First-principles data

Q: What does r2SCAN give for Ag₂GaBO₄ [Cmc2₁, No. 36]?
A: The volume is 11 Å³/atom.

Q: What does r2SCAN give for LiMn4Pt3 [Pmmm]?
A: The shear modulus is 70 GPa and the Young's modulus is 179 GPa.

Q: What does rev-vdW-DF2 give for LaInTe₂ [I4₁/amd, No. 141]?
A: The volume is 36 Å³/atom.

Q: What does r2SCAN give for Ag₂Ir₂O₅ [C2/m, No. 12]?
A: The volume is 12 Å³/atom.